DFT results

crystal; space group; method; remark; formation energy [eV per atom]; measured
cubic Rh2CuV; #225; r²SCAN+SOC; -; -0.33; -
monoclinic PbZnBr2I2; #12; r²SCAN+rVV10; -; -1.03; -
tetragonal LaPdNiP2; #119; HSE; -; -1.10; -
tetragonal TiCu3Al2; #123; MS1; doubtful: it includes the strain energy of another functional's geometry; -0.30; -
tetragonal CdHg2SnTe4; #82; r²SCAN+D3(BJ)-ATM; -; -0.17; -
rhombohedral Cs3Ag3As2; #166; r²SCAN; -; -0.45; -
Ba2Zn2GeSn; P-6m2; MS2; doubtful: it includes the strain energy of another functional's geometry; -0.51; -
rhombohedral LaBiAl2O6; #146; DFT-LDA; -; -2.97; -
rhombohedral Y2Pt3Si; #166; r²SCAN; -; -1.21; -
monoclinic LiScBr4; #10; PET-OMAD-S+D3(BJ) (machine-learned potential); -; -1.92; -
SrPbSn2O6; Imm2; DFT-LDA; doubtful: it includes the strain energy of another functional's geometry; -2.20; -
tetragonal Cu2CdGeS4; #121; GGA-PBEsol; -; -0.45; -
rhombohedral ThOHI; #166; DFT-LDA; -; -2.43; -
orthorhombic Zr4PdAu; #65; SevenNet-l3i5 (machine-learned potential); -; -0.43; -
TiAgF6; P-1; GGA-PBEsol; -; -2.51; -
In4N3Sb; R3m; SCAN; doubtful: it includes the strain energy of another functional's geometry; 0.05; -
trigonal YGa4AlN6; #156; SevenNet-l3i5 (machine-learned potential); -; -0.72; -
trigonal Co2AlSi2; #164; r²SCAN; -; -0.47; -
rhombohedral ScAlCO; #166; SevenNet-l3i5+D3(BJ) (machine-learned potential); -; -1.78; -
Hf2N; R-3m; WC; doubtful: it includes the strain energy of another functional's geometry; -1.26; -
orthorhombic Sc2HfTe4; #65; AM05; doubtful: it includes the strain energy of another functional's geometry; -1.04; -
tetragonal Mg2Zr2Zn; #139; rMS-RPBEl; -; -0.10; -
Sc2SbTe; R-3m; rSCAN; -; -1.24; -
cubic HfPdCuIn; #216; PET-OMat-S (machine-learned potential); -; -0.44; -
rhombohedral La2RhTe; #166; DFT-LDA; doubtful: it includes the strain energy of another functional's geometry; -1.07; -
tetragonal BeZnS2; #122; DFT-LDA; doubtful: it includes the strain energy of another functional's geometry; -1.03; -
cubic Ba2Sb; #225; GGA-PBEsol; -; -0.87; -
monoclinic Sc2InBN4; #6; WC; -; -1.11; -
hexagonal KCuSe; #187; SevenNet-l3i5 (machine-learned potential); -; -0.70; -
tetragonal TiMoRu6; #123; PET-OMat-S (machine-learned potential); -; -0.09; -
tetragonal SrSeO4; #141; vdW-DF-cx; doubtful: it includes the strain energy of another functional's geometry; -1.78; SrSeO4 (P21/c): formation enthalpy -1143 kJ/mol (298 K)
Cs2PbI4; C2/m; DFT-LDA; doubtful: it includes the strain energy of another functional's geometry; -1.45; -